First-principles data

At the DD-PBE0 on HSE06 geometries level, the C_N-Ge_Al complex in wurtzite aluminum nitride in P6₃mc (charge +1, spin 1/2, about Cs symmetry, nucleus: Al with 3 N at 1.86 to 1.88 Å and 1 C at 2.10 Å, 2.1 Å from the atom with the most spin) shows a quadrupole coupling eQVzz/h of ²⁷Al of 14.1 MHz and a net spin on the atom (in its Voronoi cell) of 0.075 electrons. According to r2SCAN on HSE06 geometries, the Ge_Al-Si_Al complex in alpha-alumina (charge -1, spin 1/2, about C3 symmetry, nucleus: Al with 6 O at 1.84 to 2.01 Å, 4.47 Å from the atom with the most spin, mean of 3 alike) (remark: this charge is never the stable one) has a quadrupole coupling eQVzz/h of ²⁷Al of 2.38 MHz and a net spin on the atom (in its Voronoi cell) of 0.002 electrons.